At the r²SCAN+rVV10 level, a (001) surface slab of Mo-Pt compound MoPt2 (about 12 Å thick) shows a work function of 5.63 eV.
According to LDA, a (100) slab of iridium platinum germanide (IrPtGe2) (space group Pmn21, #31) (3.7 Å film) has a density of states within about 0.4 eV of the Fermi level of 0.655 states/eV per atom.
At the PBEsol level, cesium lead tin chloride (Cs2PbSnCl6) (space group Fm-3m, #225) shows a hole mass (harmonic mean over directions) of 0.113 m_e.
According to PBEsol, a (010) slab of ordered Ta0.5Nb0.5P2 (space group Cm, #8) (6.5 Å film) has a surface energy of 2.10 J/m².
According to r2SCAN, a (10-11) slab of ilmenite cadmium titanium oxide (space group R-3, #148) (17.4 Å film) has a mean distance to the nearest neighbour of 1.937 Å, a distance between the film's outermost nuclei of 16.81 Å and a shortest distance between two atoms of 1.765 Å.
According to vdW-DF-cx, the K-Na-Ga compound KNaGa3 (space group I4/mmm, #139) has a density of states within about 0.4 eV of the Fermi level of 0.192 states/eV per atom and a highest zone-centre vibration of the computed cell of 298.7 cm⁻¹.
According to r2SCAN, a (100) slab of Cd3SSe2 (space group I-4m2, #119) (6.5 Å film) has a surface energy of 0.42 J/m².
At the PBE+D3(BJ) level, BiSbSeTe2 (space group C2/m, #12) shows a volume of 30.7 Å³ per atom.
According to HSE06@PBE, the (10-10) surface of wurtzite ZnSe (space group P63mc) (3.4 Å film) has an electron affinity of 3.10 eV. Experiment gives ZnSe (F-43m) an electron affinity of 3.9 eV.
According to AM05, HfZr3Mn8 (space group P3m1) has a net magnetic moment of 0.31 μB per atom.
At the revPBE+U level, tantalum vanadium niobium oxide (TaVNb2O10) (space group Pm, #6) (remark: doubtful: it includes the strain energy of another functional's geometry) shows an energy of mixing from TaNbO5 and VNbO5 in the P2/m structure of 1.064 meV/atom.
At the non-SCC DFTB (tight binding) level, a (0001) slab of low quartz (silicon dioxide) (5.5 Å film) shows a surface energy of 1.60 J/m². When SiO2 (quartz, P3121) is measured, the mean surface energy is 0.78 J/m² (powder).
According to B3LYP, a (11-20) slab of ordered In0.5Ga0.5As0.5Sb0.5 (space group P3m1, #156) (4.3 Å film) has an electron affinity of 3.19 eV.
At the SevenNet-l3i5 (machine-learned potential) level, a neutral O vacancy (next to 1 Al and 3 Ga) in GaAlO3 (space group Cm) (30-atom cell, from the pure elements) shows a formation energy of 5.26 eV.
According to PBE, a (001) film of Fe4Ni (about 7 Å thick, with Mn for the outermost Fe) has a work function of 3.69 eV.
According to PBE, Ga replacing Al in indium aluminum arsenide (In2AlAs3) (space group I-4m2, #119) (1 in 5) has a lattice constant a of 4.254 Å, a lattice constant c of 18.12 Å, a mean distance from the doped site to its 4 nearest neighbours of 2.534 Å and a change in volume per atom of 0.198 %.
At the PBEsol level, a (110) slab of rubidium gold oxide (RbAuO) (space group I4/mmm, #139) (7.0 Å film) shows a mean distance to the nearest neighbour of 2.263 Å, a distance between the film's outermost nuclei of 4.385 Å and a shortest distance between two atoms of 2.022 Å.
At the r²SCAN+D3(BJ)-ATM level, Mg2SnSiN4 (space group P21) (remark: doubtful: it includes the strain energy of another functional's geometry) shows a formation energy of -0.95 eV per atom.
According to PBE, a (10-10) slab of hcp gold (5.0 Å film) has a work function of 5.53 eV. In the lab, Au (phase not stated) shows a work function of 5.1 eV (measured in UHV).
According to SevenNet-l3i5 (machine-learned potential), calcium sulphate (CaSO4) (space group F-43m, #216) has a formation energy of -2.10 eV per atom. In the lab, CaSO4 (anhydrite, Cmcm) shows a formation enthalpy of -342.4 kcal/mol (298 K).
At the PBE level, As replacing Se in ordered PbS0.5Se0.5 (space group Pm, #6) (25% As) (remark: doubtful) shows a net spin moment of the cell of 0.368 μB and a largest spin moment on one atom of 0.070 μB.
At the PBE level, the (100) surface of NiSi2 (space group I4/mcm) (8.2 Å film) shows a density of states within about 0.2 eV of the Fermi level of 0.401 states/eV per atom.
At the r2SCAN level, the (10-10) surface of ZrN (space group P63/mmc) (11.0 Å film) shows a work function of 3.61 eV. In experiments on ZrN (Fm-3m), the work function is 3.9 eV.
According to rVV10, a neutral Te-on-Ge antisite (site 3 of 4) in SnGe4SeTe4 (space group Cm) (30-atom cell, from the pure elements) (remark: doubtful) has a formation energy of 1.28 eV.